DFT results

Compound	Space group	System	Functional	Remark	Surface energy γ [J/m²]
trigonal RuNi(11-20)	#156	3.9 Å film	HSE06	doubtful: it includes the strain energy of another functional's geometry	2.05
orthorhombic Ti₂ZnO(001)	#63	4.1 Å film	LDA	doubtful: it includes the strain energy of another functional's geometry	1.68
rhombohedral BaCa₂Zn₂Ga₂(11-20)	#166	11.4 Å film	r2SCAN+SOC	doubtful: it includes the strain energy of another functional's geometry	0.84
orthorhombic CaAg₂TeSe₄(110)	#74	5.7 Å film	r2SCAN	-	0.21
FeCo3	P-3m1	(10-10) surface, 10.6 Å film	PBEsol	doubtful	2.85
tetragonal Co₂NiCu(100)	#119	5.3 Å film	HSE12s	doubtful: it includes the strain energy of another functional's geometry	1.40
AuBi2Sb	R-3m	(10-10) surface, 3.7 Å film	r2SCAN+D4+SOC	doubtful: it includes the strain energy of another functional's geometry	0.43
rhombohedral PbSnTe₂(11-20)	#166	11.2 Å film	HSE06	doubtful: it includes the strain energy of another functional's geometry	0.35
trigonal MnHfSb₂(10-10)	#164	6.9 Å film	PBEsol	-	1.08
trigonal In₆N₃PAs₂(10-10)	#157	11.5 Å film	r2SCAN	-	0.19
cubic dimagnesium germanide(110)	-	6.7 Å film	PBEsol	-	0.90
monoclinic ScIrO₄(001)	#14	10.6 Å film	SevenNet-0 (machine-learned potential)	-	0.83
tetragonal Zr₄ZnGa(101)	#124	8.2 Å film	r2SCAN+SOC	doubtful: it includes the strain energy of another functional's geometry	1.73
tetragonal Pb₄SnSe₂Te₃(100)	#107	6.7 Å film	HSE06	-	0.36
orthorhombic YSc₂CuAl₃Ge₂(010)	#38	5.9 Å film	r2SCAN	-	1.25
hexagonal Mg₃Y₃Rh₂Zn(10-10)	#189	12.8 Å film	HSE06	doubtful: it includes the strain energy of another functional's geometry	1.16